Simulation summary

| Crystal | Space group | System | Theory | Energy relative to the unstrained structure [meV/atom] | Uniaxial stress (tension positive) [GPa] |
|---|---|---|---|---|---|
| GaIn2ScO6 | R3 | -0.8% uniaxial strain along [11-20] | MACE-MPA-0+D3(BJ) (machine-learned potential) | 0.460 | -1.548 |